Hf₂MoPt (space group Fm3̄m, cubic) was studied in r²SCAN, where its a-axis length equals 6.568 Å. AgF₅Fr (space group C2/m, monoclinic) was studied in r²SCAN, where its a-axis length equals 11.23 Å, its unit cell dimension b equals 4.213 Å, its unit cell dimension c equals 7.017 Å, its density ρ equals 5.439 g cm⁻³, its mean nearest-neighbor separation equals 2.133 Å and its ∠(a, c) of the conventional cell equals 128.4 deg.